First-principles data

ZrNb3Pt8 (Immm) | AM05 | density of states within about 0.4 eV of the Fermi level: 0.428 states/eV per atom
Y3InN2 (P63/mmc), P = 4 GPa | r2SCAN | density of states within about 0.4 eV of the Fermi level: 0.314 states/eV per atom